Calculated properties

At the r²SCAN level, FeNi₆Sb (P4/mmm, no. 123) shows a bulk elastic modulus of 193 GPa.

At the r²SCAN level, Sc8C5 (C2/m) shows a bulk resistivity times mean free path along the axis where the product is largest of 90.0 ×10⁻¹⁶ Ω m².

According to r²SCAN, Fe₂IrSi (P4mm, no. 99) has a ΔEf of -0.3 eV/atom.

At the r²SCAN level, LiCeCd₆ (P4/mmm, no. 123) shows an atomic volume of 22 A^3/atom.

According to r²SCAN, Pt₂CuIn₄ (R-3m, no. 166) has a Pt 5d electron count per atom (filled states) of 9.1, a band center ε_5d − EF of occupied Pt states of -3.42 eV, a Cu 3d electron count per atom (filled states) of 9.7, a band center ε_3d − EF of occupied Cu states of -2.93 eV, an In 5s electron count per atom (filled states) of 1.2 and a band center ε_5s − EF of occupied In states of -5.51 eV.

According to r²SCAN, HfNiZn₂ (Cmcm, no. 63) has an imaginary dielectric function ε2 (interband only) at 3 eV of 14 and an imaginary dielectric function ε2 (interband only) at 5 eV of 9.3.

At the r²SCAN level, Nd2OSeF2 (P63/m) shows a F 2p electron count per atom (filled states) of 5.5 and a barycentre of the filled part of the F 2p band referenced to the valence band edge Ev of -5.28 eV.

At the r²SCAN level, LaPdSi₂ (Cmcm, no. 63) shows an unscreened free-electron (Drude) plasma energy of 4.47 eV, a smallest principal Drude plasma energy ħω_p of 3.42 eV, an energy of the lowest plasmon mode of 15.11 eV, a negative of the ratio of the real to the imaginary part of the permittivity at 633 nm of 0.07, a solar absorptance of an opaque sample of 44 % and a luminous transmittance of a 10 nm thick film of 30 %.

According to r²SCAN+rVV10, ordered Ba₀.₇₅Sr₀.₂₅Br₂ (I4/mmm, no. 139) has a ΔEf of -2.5 eV/atom.

At the r²SCAN level, Ta3CoN (P-1) shows a modulus of rigidity of 111 GPa, a modulus of elasticity of 291 GPa, a Poisson's coefficient ν of 0.31, a ρ_calc of 15 g/cc, a bulk modulus (K) of 256 GPa and an AU of 0.35.

According to HSE, LiCeSn₂Br₈ (P2/m, no. 10) has a calculated band gap of 3.4 eV.

According to r²SCAN, MgNbB₄ (Immm, no. 71) has a Nb quadrupolar coupling magnitude of 25.9 MHz, a highest Nb NQR frequency of 4.29 MHz, a Vzz(B) of 0.85 ×10²¹ V/m², a η of the EFG at B of 0.34, a B quadrupolar coupling magnitude of 0.832 MHz and a highest B NQR frequency of 0.424 MHz.

At the r²SCAN level, CaCoRhSi₂ (I-4m2, no. 119) shows an ε1 at 633 nm of 0.19 and a dielectric loss factor ε″ at 633 nm wavelength of 13.

According to r²SCAN+U, Ba2YFeO5 (P21/c) has a modulus of rigidity of 41.4 GPa, a modulus of elasticity of 106 GPa, a Poisson's coefficient ν of 0.28, a ρ_calc of 5.51 g/cc, a bulk modulus (K) of 72.5 GPa and an AU of 0.84.

At the r²SCAN level, BaY₂PdO₅ (P4/mbm, no. 127) shows a hole effective mass in the ab plane of 3.4 m0 and a hole effective mass along the c axis of 2.4 m0.

At the r²SCAN level, HgCrIrO₆ (C2, no. 5) shows a Hg 5d projected DOS at the Fermi level (states/eV per Hg atom) of 0.027, a Cr 3d projected DOS at the Fermi level (states/eV per Cr atom) of 0.47, an Ir 5d projected DOS at the Fermi level (states/eV per Ir atom) of 0.16 and an O 2p projected DOS at the Fermi level (states/eV per O atom) of 0.087.